rhombohedral LaAlO3 (R-3c), As on La's site
functional: HSE06 hybrid DFT
distance from the As atom to its nearest neighbour, O (charge +2): 1.77 Å
displacement of the As atom from the lattice site (charge +2): 1.19 Å
distance from the As atom to its nearest neighbour, O (charge 0): 1.85 Å
displacement of the As atom from the lattice site (charge 0): 0.74 Å
distance from the As atom to its nearest neighbour, O (charge -1): 1.88 Å
displacement of the As atom from the lattice site (charge -1): 0.44 Å

cubic yttrium oxide, As$_{\mathrm{Y}}$ center, site 8a, first coordination shell 6 × O, average site–O distance 2.28 Å
functional: DD-RSH-CAM
remark: this charge state isn't settled
distance from the As atom to its nearest neighbour, O (charge -4): 2.13 Å
displacement of the As atom from the lattice site (charge -4): 1.28 Å

tungsten trioxide (WO$_{3}$) (P2$_{1}$/c, no. 14), As$_{\mathrm{O}}$ center, site 4e (2 × W, mean bond length 1.91 Å)
functional: HSE06 hybrid DFT
remark: this charge state isn't settled
distance from the As atom to its nearest neighbour, O (charge +7): 1.78 Å
displacement of the As atom from the lattice site (charge +7): 2.08 Å